{"formula": "Ge(110):H (one H per top Ge atom) after 0.7 nm⁻² of the H is displaced by Br", "case": "simulation cell with a 1.36 nm² cross-section parallel to the surface", "xc": "r2SCAN+rVV10", "remark": "from a provisional projection", "pre-modification mean ICOHP of the Ge-Ge back bonds that survive, at surface Ge that becomes bonded to 1 added Br [eV]": -5.32, "final-state average ICOHP of the unbroken back bonds to Ge of surface Ge atoms having 1 added Br neighbours [eV]": -5.32}